{"compound": "Mg-Zn compound MgZn5", "space_group": "R32", "method": "PBEsol", "bulk resistivity × MFP, c direction [10⁻¹⁶ Ω m²]": 7.610}
{"compound": "molybdenum silicide (Mo2Si)", "space_group": "I4/mcm", "system": "+3.6% shear strain between [100] and [001]", "method": "PBEsol+DMFT", "max. long-lived d moment (PM state) [Bohr magnetons]": 0.135, "maximum instantaneous local moment of a d shell [Bohr magnetons]": 1.764, "m*/m_band": 1.117}